First-principles data

At the DFT-r2SCAN level, H interstitial at the Sb-core 30° Shockley partial dislocation in cubic aluminium antimonide (F-43m, #216) (Burgers vector 1/6⟨112⟩, line along ⟨110⟩, glide plane (111), core structure: glide set, with its core atoms paired along the line, one defect per 17.5 Å of line) shows a shortest interatomic distance from H in the bulk crystal (charge state -1) of 1.84 Å and a Löwdin charge of H in the bulk, charge state -1 of -0.22 e.